[r2SCAN shifted to the HSE06 gap] BaCuZn2F8 (P-1): direct absorption onset at α = 1 μm⁻¹ = 4.92 eV, calculated absorption onset energy minus bandgap = 0.18 eV, direct absorption onset at α = 10 μm⁻¹ = 8.22 eV, direct contribution to the absorption coefficient at 589 nm = 0.00 per μm, η_max of an ideal 0.5 μm thick solar cell (direct transitions only) = 0.0 %
[r2SCAN+rVV10 shifted to the HSE06 gap] C9H14O2 (P21): real part of the refractive index at 589 nm with the electric field 33° off the a axis = 1.58, refractive index n for 589 nm light polarised at 28° to the c axis = 1.63, refractive index for 589 nm light polarised parallel to the b-axis = 1.65